When one excess H2O in molecular or dissociated (2 OH) form in a-InGaZnO4 with its density lowered to 5.53 g/cm³ (charge 0, as two hydroxyls, with O bonded to Ga at 1.94 Å, In at 2.27 Å, and O bonded to Zn at 1.94 Å, In at 2.09 Å) is calculated with r²SCAN (remark: a learned potential made the glass), the highest harmonic wavenumber of the defect's atoms, with the host held is 3610 cm-1 and the mean Bader charge of that O is -1.28 e.